| crystal | system | functional | remark | result |
|---|---|---|---|---|
| amorphous 2:2:1 indium-gallium-zinc oxide | O atom (bonded to 2 In and 1 Ga; 3.90 Å from the defect) at interstitial H (charge +1; as a hydroxyl; nearest metals Zn at 2.3 Å, In at 2.5 Å, Zn at 2.6 Å, In at 2.6 Å and In at 2.8 Å) | LAK on r²SCAN geometries | such values missed their lab check; a learned potential made the glass | NQCC C_Q for ¹⁷O 2.74 MHz |
| amorphous 1:1:2 indium-gallium-zinc oxide | O atom (bonded to 3 In and 1 Zn; 2.82 Å from the defect) at an O vacancy (charge 0; the missing O was bonded to 3 In and 1 Zn; nearest metals In at 1.8 Å, Zn at 1.8 Å, In at 2.2 Å, In at 2.9 Å and Zn at 3.7 Å) | LAK on r²SCAN geometries | such values missed their lab check; a learned potential made the glass | NQCC C_Q for ¹⁷O 3.41 MHz |
| amorphous In-Ga oxide (In:Ga = 1:1) | O atom (bonded to 1 In and 2 Ga; to 2 In and 2 Ga without the defect; 2.31 Å from the defect) at an O vacancy holding one H (charge +1; as H on metal; the missing O was bonded to 1 In and 2 Ga; nearest metals Ga at 1.8 Å, In at 2.0 Å, Ga at 2.7 Å, Ga at 3.0 Å and In at 3.2 Å) | DFT (r2SCAN) | such values missed their lab check; a learned potential made the glass; the sign means little, as η is near 1 | NQCC C_Q for ¹⁷O 3.80 MHz; EFG tensor asymmetry 0.91 |
| amorphous 3:1:2 indium-gallium-zinc oxide | O atom (bonded to 3 In and 1 Zn; 3.46 Å from the defect) at interstitial H (charge -1; as H on metal; nearest metals Ga at 1.8 Å, In at 1.8 Å, Zn at 2.9 Å, In at 3.0 Å and In at 3.3 Å) | LAK on r²SCAN geometries | such values missed their lab check; a learned potential made the glass; usually not the lowest form at this charge | NQCC C_Q for ¹⁷O 3.18 MHz |
| low-density a-InGaZnO4 (ρ = 5.53 g/cm³) | O atom (bonded to 2 In and 2 Zn; 3.28 Å from the defect) at an O vacancy holding one H (charge -1; as H on metal; the missing O was bonded to 3 In and 1 Ga; nearest metals Zn at 1.4 Å, In at 1.8 Å, In at 2.3 Å, Ga at 3.0 Å and Ga at 3.5 Å) | HSE06 on r²SCAN geometries | such values missed their lab check; a learned potential made the glass; metals trap two of the electrons, and in HSE06 such forms are almost never as stable as charge +1; includes a lasting rearrangement of the glass | NQCC C_Q for ¹⁷O 2.88 MHz |
| amorphous 4:2:3 indium-gallium-zinc oxide | O atom (bonded to 4 In; 3.35 Å from the defect) at an O vacancy holding one H (charge -1; as H on metal; the missing O was bonded to 2 In and 2 Zn; nearest metals Zn at 1.8 Å, Zn at 1.9 Å, In at 2.1 Å, In at 2.5 Å and Zn at 3.6 Å) | DFT (r2SCAN) | such values missed their lab check; a learned potential made the glass; it may ionize in a larger cell; metals trap two of the electrons, and in HSE06 such forms are almost never as stable as charge +1 | NQCC C_Q for ¹⁷O 3.03 MHz; EFG tensor asymmetry 0.44 |
| amorphous 2:1:1 indium-gallium-zinc oxide | O atom (bonded to 3 In at 2.04 to 2.11 Å), melt-quench model no. 6, without defects | LAK on r²SCAN geometries | such values missed their lab check; a learned potential made the glass | NQCC C_Q for ¹⁷O 4.59 MHz |
| amorphous In-Ga-Zn oxide (In:Ga:Zn = 4:1:1) | O atom (bonded to 3 In and 1 Ga; to 2 In and 1 Ga without the defect; 3.05 Å from the defect) at an O vacancy holding one H (charge -1; as H on metal; the missing O was bonded to 4 In; nearest metals In at 1.8 Å, In at 2.0 Å, In at 2.6 Å, In at 2.8 Å and In at 3.4 Å) | DFT (r2SCAN) | such values missed their lab check; a learned potential made the glass; it may ionize in a larger cell; metals trap two of the electrons, and in HSE06 such forms are almost never as stable as charge +1 | NQCC C_Q for ¹⁷O 3.12 MHz; EFG tensor asymmetry 0.54 |